DFT results

| formula | space group | case | functional | electron affinity [eV] |
|---|---|---|---|---|
| euclase (BeAlSiO5H) | - | (0 0 1) facet, H-terminated, with half a layer of O, BeO (out of BeSiO2), half a layer of Al, SiO (out of BeSiO2), half a layer of O, O and H beneath, from the bulk band edges | r2SCAN meta-GGA | 0.6 |
| La2NiO4 | Cmce | (001) surface, ending in half a plane of O over O, from the bulk band edges | HSE06 hybrid DFT | 2.2 |